At the r2SCAN level, orthorhombic La₂ScGe₂ (space group No. 71) shows a computed band gap of 0.00 eV.
According to HSE06, hexagonal CaPtSi₂ (space group No. 194) has a computed band gap of 0.00 eV.
According to r²SCAN+D3(BJ), cubic La₂AgSi (space group No. 225) has a computed band gap of 0.00 eV.
At the HSE06 level, orthorhombic Ba₂Ag₂SO₃ (space group No. 69) shows a computed band gap of 0.00 eV.